Simulation summary

- copper zinc chloride CuZnCl<sub>4</sub> in No. 2: r2SCAN+rVV10 formation energy -1.1 eV/atom
- Cs6MgBr8 in Fm-3m: r2SCAN+rVV10 formation energy -1.9 eV/atom